First-principles data

At the r2SCAN+rVV10 level, Sn_2 on NH-terminated TiN(111), NH filling every site of the next N layer (lowest heaped or upright form) (remark: an idealized termination) shows a smallest Sn-Sn separation within the cluster of 2.82 angstrom, a minimum distance to surface N atoms of 2.14 angstrom, a net Bader charge of the cluster of 1.05 e, a cluster-projected net spin moment, Hirshfeld scheme of 1.9 μ_B and an E_adh, frozen free-cluster reference (positive = bound) of 1.25 eV.
At the r2SCAN+rVV10 level, a cluster of 4 Sn atoms on a WSe2 monolayer (lowest heaped or upright form) shows a smallest Sn-Sn separation within the cluster of 2.76 angstrom, a minimum distance to surface Se atoms of 3.24 angstrom, a net Bader charge of the cluster of 0.14 e, a cluster-projected net spin moment, Hirshfeld scheme of 1.7 μ_B and an E_adh, frozen free-cluster reference (positive = bound) of 0.72 eV.